Calculated properties

formula & case & theory & remark & a$_{iso}$(¹⁴N) [MHz] & nitrogen-14 anisotropic hyperfine parameter (A∥ − a)/2 [MHz] & ¹⁴N quadrupole coupling constant e²qQ/h [MHz] & net spin within the atom's Voronoi cell [electrons] \\
\hline
β-Si$_3$N$_4$ & As$_\text{Si}$, charge 0, spin 1/2, about Cs symmetry, nucleus: N with 3 Si at 1.72 to 1.74 Å, 4.52 Å from the atom with the most spin, mean of 2 alike & PBEsol on HSE06 geometries & this charge is never the stable one & 6.97 & 0.52 & -2.01 & 0.013 \\